crystal  space group  method  result
Sc5AsSe5  C2/m  r2SCAN  D_calc 4.78 g/cm³; signed distance to the hull of all other phases (positive above) -2 meV/atom; atomisation energy per atom 5.13 eV/atom; density of states at the Fermi level 0.34 per eV per atom
Cd2Sb2AsCl  C2/c  r2SCAN+rVV10  formation energy from the elements -0.4 eV/atom